ScRhCuAl in F-43m by PET-OMAD-S (machine-learned potential) => lowest optical-branch frequency at the BZ center (negative for an imaginary mode) 120.2 1/cm
La6Pb3O2 in I4/mmm by MACE-MPA-0 (machine-learned potential) => heat of formation -1.49 eV per atom
Co5NiPt3 in P31m by DFT (r2SCAN) => atomic volume 12.6 Å3/atom
zincblende CdS in F-43m, applied [110]–[001] shear of +3% by hybrid DFT (HSE06) => calculated band gap 1.84 eV [experiment: unstrained CdS (sphalerite, F-43m): band gap 2.42 eV (298 K)]
RbKTe in P4/nmm by hybrid DFT (HSE06) => calculated band gap 2.60 eV
Co3CuAl2 in P4mm, (001) in-plane biaxial strain of -1.5% by optB88-vdW => magnetic moment 0.40 μ_B/atom
Zr2CuAl in Pmmm by RPA@r²SCAN => heat of formation -0.25 eV per atom
OsAsSb in Pmn21 by PET-OMat-S+D3(BJ) (machine-learned potential) => heat of formation -0.14 eV per atom